At the r2SCAN level, an In atom (bonded to 5 O at 2.07 to 2.20 Å) in amorphous InGaZnO4 quenched at 270 K/ps (undefected host, quenched structure no. 2) (remark: such values missed their lab check, which had only other elements; a learned potential made the glass) shows a ¹¹⁵In NMR quadrupolar coupling parameter C_Q of -186 MHz and a quadrupole asymmetry parameter η of 0.64.